formula  space group  functional  result
La2Pd4GaAl  P-3m1  r2SCAN  colour CIELAB (L*) 71; colour CIELAB (a*) 6; colour CIELAB (b*) 6; colour CIELAB (C*) 8
monoclinic RuCu5Br12  C2/m, No. 12  r2SCAN+U+rVV10  magnetic moment 0.00 μB per atom
cubic Bi2Rh3S2  I213, No. 199  r2SCAN  nearest neighbours (Rh–S) 2.30 Å; nearest neighbours (Rh–Bi) 2.83 Å
Y2Rh5GeB2  P4/mbm  r2SCAN  field gradient Vzz (B) -0.44 ×10²¹ V/m²; field gradient's asymmetry (B) 0.23; quadrupole coupling size (B) 0.429 MHz; highest NQR line (B) 0.217 MHz
triclinic LiH4IO6·H2O  P-1, No. 2  r2SCAN+rVV10  electron effective mass 0.83 electron masses
triclinic Fe2Mn2Li8O11  P1, No. 1  HSE06  sizes of the largest moments within atomic spheres (Fe) 3.99 μB; sizes of the largest moments within atomic spheres (Mn) 2.68 μB; sizes of the largest moments within atomic spheres (O) 0.20 μB
hexagonal Au3Rh2Zr3  P-62m, No. 189  r2SCAN  reflectance (450 nm) 50 %; reflectance (550 nm) 41 %; reflectance (633 nm) 55 %; reflectance (650 nm) 56 %
Rb4Pm3TmS8  R-3m  r2SCAN+rVV10  energy above hull 6 meV/atom; density 4.46 g/cm³